{"compound": "a free-standing (010) film of 6 cation layers cut from monoclinic (P21/c) Hf0.5Zr0.5O2", "system": "Hf and Zr in alternate planes, 2×1 cell, bare", "method": "r2SCAN+rVV10", "remark": "not checked against measurements", "mean bond length of O bound to 2 cations (at the surface) [Å]": 1.98, "mean Bader charge of O bound to 2 cations (at the surface) [e]": -1.24, "mean bond length of O bound to 4 cations (at the surface) [Å]": 2.23, "mean Bader charge of O bound to 4 cations (at the surface) [e]": -1.37}
{"compound": "polar o-phase (Pca21) HfO2 (011) film with 8 layers of metal ions and vacuum on both sides", "system": "polar axis c, at -3% biaxial strain, with 1 × (OH⁻ added on the positive face and H⁺ added on the negative face) per 35 Å² cell", "method": "r2SCAN+rVV10", "remark": "not checked against measurements; it may have no barrier to the lower form; only metastable", "mean bond length of O bound to 2 cations (at the polarization's negative face) [Å]": 2.04, "mean Bader charge of O bound to 2 cations (at the polarization's negative face) [e]": -1.30, "mean bond length of O bound to 3 cations (at the polarization's negative face) [Å]": 2.09, "mean Bader charge of O bound to 3 cations (at the polarization's negative face) [e]": -1.30, "mean bond length of OH bound to 2 cations (at the polarization's negative face) [Å]": 2.18, "mean Bader charge of OH bound to 2 cations (at the polarization's negative face) [e]": -0.71}
{"compound": "a free-standing (001) film of 6 cation layers cut from polar orthorhombic (Pca21) ZrO2", "system": "polar axis c, with 3 H2O taken up on each face and 1 × (H⁺ taken off on the positive face and H⁺ added on the negative face) per 27 Å² cell", "method": "r2SCAN+rVV10", "remark": "not checked against measurements", "mean bond length of O bound to 2 cations (at the polarization's positive face) [Å]": 2.02, "mean Bader charge of O bound to 2 cations (at the polarization's positive face) [e]": -1.29, "mean bond length of OH bound to 2 cations (at the polarization's positive face) [Å]": 2.19, "mean Bader charge of OH bound to 2 cations (at the polarization's positive face) [e]": -0.69, "mean Bader charge of H2O bound to no cations (at the polarization's positive face) [e]": 0.00}